First-principles data

VGaO₄ (No. 13) / PET-OMAD-S (machine-learned potential) (remark: without LO-TO splitting) / highest-frequency Γ mode without LO–TO splitting 807 cm⁻¹
Pb4SnSe3Te2 (I4mm) / GGA-PBEsol (remark: without LO-TO splitting) / highest-frequency Γ mode without LO–TO splitting 143 cm⁻¹
Be2Hg3SSe4 (I-4m2) / optPBE-vdW (remark: without LO-TO splitting) / highest-frequency Γ mode without LO–TO splitting 486 cm⁻¹
AlPd₂Ta (No. 194) / PET-OMAD-S (machine-learned potential) (remark: without LO-TO splitting) / highest-frequency Γ mode without LO–TO splitting 347 cm⁻¹
C₄H₁₀N₂O₄ (No. 19), under 8 GPa pressure / rVV10 (remark: without LO-TO splitting) / highest-frequency Γ mode without LO–TO splitting 3454 cm⁻¹
B₂CS (No. 122) / SevenNet-0 (machine-learned potential) (remark: without LO-TO splitting) / highest-frequency Γ mode without LO–TO splitting 970 cm⁻¹
In₄P₂NSb (No. 25) / GGA-PBEsol (remark: without LO-TO splitting) / highest-frequency Γ mode without LO–TO splitting 479 cm⁻¹
PtAg₂Sr (No. 63) / GGA-PBEsol (remark: without LO-TO splitting) / highest-frequency Γ mode without LO–TO splitting 158 cm⁻¹
Al₇Ta₆ (No. 166) / EAM (force field) (remark: without LO-TO splitting) / highest-frequency Γ mode without LO–TO splitting 415 cm⁻¹
Sn₃PtSr (No. 107) / PET-OMat-S (machine-learned potential) (remark: without LO-TO splitting) / highest-frequency Γ mode without LO–TO splitting 174 cm⁻¹
Ni₅Fe (No. 189) / GGA-PBEsol (remark: without LO-TO splitting) / highest-frequency Γ mode without LO–TO splitting 309 cm⁻¹
Si₂CAs₄ (No. 41) / PET-OMat-S (machine-learned potential) (remark: without LO-TO splitting) / highest-frequency Γ mode without LO–TO splitting 1066 cm⁻¹